First-principles data

a-InGaZnO4 (cooling rate 270 K/ps), Ga atom (bonded to 5 O; 3.06 Å from the defect) at an O vacancy holding two H (charge 0; as two H on metals; the missing O was bonded to 2 In, 1 Ga and 1 Zn; nearest metals Ga at 1.8 Å, In at 2.2 Å, In at 2.3 Å, Zn at 2.3 Å and In at 3.6 Å)
functional: r²SCAN
remark: such values missed their lab check; a learned potential made the glass; the sign means little, as η is near 1
⁷¹Ga C_Q: 11.6 MHz
electric field gradient asymmetry parameter: 0.95